{"compound": "Rb3HCl2", "space_group": "P-3m1", "method": "DFT-r2SCAN", "formation energy from the elements [eV per atom]": -1.6}
{"compound": "NiCuAl2", "space_group": "Fm-3m", "method": "DFT (LDA)", "remark": "doubtful: it includes the strain energy of another functional's geometry", "formation energy from the elements [eV per atom]": -0.5}
{"compound": "Al2Ga2TeSeS2", "space_group": "Cm", "method": "DFT (LDA)", "formation energy from the elements [eV per atom]": -0.6}
{"compound": "CdHg3Mg2O6", "space_group": "P1", "method": "DFT-PBEsol", "formation energy from the elements [eV per atom]": -1.2}
{"compound": "In4Sb2Te9", "space_group": "C2/m", "method": "mBEEF", "remark": "doubtful: it includes the strain energy of another functional's geometry", "formation energy from the elements [eV per atom]": -0.2}
{"compound": "Cu8SnGe", "space_group": "P422", "method": "DFT-PBEsol", "formation energy from the elements [eV per atom]": 0.1}
{"compound": "HgZn4Te5", "space_group": "Imm2", "method": "DFT-r2SCAN", "formation energy from the elements [eV per atom]": -0.5}
{"compound": "La4Ru4AlGa", "space_group": "C2", "method": "r²SCAN+SOC", "formation energy from the elements [eV per atom]": -0.4}
{"compound": "IrNiRu2Cu2", "space_group": "C2/m", "method": "DFT-PBEsol", "formation energy from the elements [eV per atom]": 0.1}
{"compound": "Hf2AsP", "space_group": "R3m", "method": "mBEEF", "remark": "doubtful: it includes the strain energy of another functional's geometry", "formation energy from the elements [eV per atom]": -1.2}
{"compound": "Mg3Y3Au2Ag", "space_group": "P-62m", "method": "DFT-HSE06", "formation energy from the elements [eV per atom]": -0.6}
{"compound": "Hf2Ta2NbC5", "space_group": "I4/mmm", "method": "DFT-HSE06", "remark": "doubtful: it includes the strain energy of another functional's geometry", "formation energy from the elements [eV per atom]": -0.9}
{"compound": "Hg2Zn3S5", "space_group": "Imm2", "method": "r²SCAN+SOC", "remark": "doubtful: it includes the strain energy of another functional's geometry", "formation energy from the elements [eV per atom]": -0.7}
{"compound": "Li2TiN2", "space_group": "P-3m1", "method": "DFT (LDA)", "remark": "doubtful: it includes the strain energy of another functional's geometry", "formation energy from the elements [eV per atom]": -1.4}
{"compound": "MnCo4Ru", "space_group": "Amm2", "method": "DFT-r2SCAN", "remark": "doubtful: it includes the strain energy of another functional's geometry", "formation energy from the elements [eV per atom]": 0.3}
{"compound": "NbCrMo", "space_group": "Imma", "method": "PET-OMat-S (machine-learned potential)", "formation energy from the elements [eV per atom]": 0.0}
{"compound": "Ti3Pd3GeSi2", "space_group": "Imm2", "method": "DFT-r2SCAN", "formation energy from the elements [eV per atom]": -0.7}
{"compound": "Cs2SnZn2Te4", "space_group": "C2/m", "method": "DFT-PBEsol", "formation energy from the elements [eV per atom]": -0.6}
{"compound": "Y3NiIn3Sn2", "space_group": "P-62m", "method": "DFT-PBEsol", "formation energy from the elements [eV per atom]": -0.6}
{"compound": "In6Ga6As11P", "space_group": "Amm2", "method": "DFT-PBEsol", "formation energy from the elements [eV per atom]": -0.2}
{"compound": "C14 TiCr2", "space_group": "P63/mmc", "method": "SevenNet-l3i5 (machine-learned potential)", "formation energy from the elements [eV per atom]": -0.2}
{"compound": "Sr2CaAu", "space_group": "Pnma", "method": "MS-PBEl", "remark": "doubtful: it includes the strain energy of another functional's geometry", "formation energy from the elements [eV per atom]": -0.4}
{"compound": "Y4InS3", "space_group": "I4/mmm", "method": "PET-MAD-S 1.6 (machine-learned potential)", "formation energy from the elements [eV per atom]": -1.8}
{"compound": "La2RuAlO6", "space_group": "R-3", "method": "r²SCAN+D3(BJ)-ATM", "remark": "doubtful: it includes the strain energy of another functional's geometry", "formation energy from the elements [eV per atom]": -3.0}